DFT results

B2 MgAu; PBE; mean density of states in a window of roughly ±0.2 eV centred on EF 0.282 states/eV per atom; average Fermi velocity 13.44 10⁵ m/s
hexagonal NiHI [P6₃/mmc]; PBE; mean density of states in a window of roughly ±0.2 eV centred on EF 0.475 states/eV per atom
(010)-oriented orthorhombic ordered W₀.₂₅Mo₀.₇₅ surface [Cmmm], 6.7 Å film; PW91 (remark: doubtful); mean density of states in a window of roughly ±0.2 eV centred on EF 1.145 states/eV per atom
(100)-oriented tetragonal SrPd₂As₂ surface [I4/mmm], 4.4 Å film; LDA; mean density of states in a window of roughly ±0.2 eV centred on EF 0.431 states/eV per atom